Crystal	Symmetry	System	Functional	Remark	Result
HfZr<sub>2</sub>SiO<sub>8</sub>	I-4	-	N12	-	static dielectric constant 22.1
Ba3Nb4O12	Im-3m	Sr substituting for Ba, 1 in 6	HSE	doubtful	density of states within about 0.4 eV of the Fermi level 0.149 states/eV per atom
In<sub>2</sub>SSe<sub>2</sub>	-	substitutional Te impurity at the Se site (site 1 of 2) in a sheet, substituted fraction x = 1/8	r²SCAN	-	electron affinity 4.46 eV
Fe<sub>3</sub>Mn	P4/mmm	(110) facet, film 7.8 angstroms in thickness	MEAM (force field)	-	surface energy 2.08 J/m2
L12 GaFe<sub>3</sub>	-	(311) facet, film 4.3 angstroms in thickness	PET-OMat-S (machine-learned potential)	-	surface energy 1.99 J/m2
Zn<sub>2</sub>AuZr	-	film with its surfaces parallel to the (110) planes, roughly 9 Å in thickness, outermost Zn sites occupied by Cd	GGA-PBEsol	-	mean distance to the nearest neighbour 2.755 Å; height between the outermost atoms 8.502 Å; distance from a replaced site to the nearest atom of the rest of the film 2.940 Å
ordered Ba<sub>0.5</sub>Sr<sub>0.5</sub>Te	P4/mmm	(110) facet, film 17.0 angstroms in thickness	MS0	-	surface energy 0.27 J/m2
Rb<sub>2</sub>GeAs<sub>2</sub>	Ibam	substitutional Sb impurity at the As site, substituted fraction x = 1/12	LDA	doubtful: it includes the strain energy of another functional's geometry	substitution energy 0.36 eV
CoPdO3	R-3	neutral O vacancy, 40-atom cell, from the pure elements	GGA-PBEsol	-	formation energy 1.92 eV
SnGa<sub>3</sub>Au<sub>4</sub>Ca<sub>2</sub>	C222	substitutional Cu impurity at the Au site (site 3 of 3), substituted fraction x = 1/12	r2SCAN+SOC	-	density of states within about 0.4 eV of the Fermi level 0.370 states/eV per atom
Ru<sub>2</sub>CaP<sub>2</sub>	I4/mmm	substitutional K impurity at the Ca site, substituted fraction x = 1/5	r²SCAN	-	density of states within about 0.4 eV of the Fermi level 0.294 states/eV per atom
CuScBaTe<sub>3</sub>	Cmcm	neutral Sc self-interstitial, relative to the pure elements, supercell of 36 atoms	MACE-MPA-0+D3(BJ) (machine-learned potential)	-	formation energy 1.39 eV